Calculated properties

We ran r²SCAN on the (010) surface of AgIn5 in Cmmm (6.5 Å film) and found that its mean distance to the nearest neighbour is 3.201 Å, its distance between the film's outermost nuclei is 4.485 Å and its shortest distance between two atoms is 3.201 Å.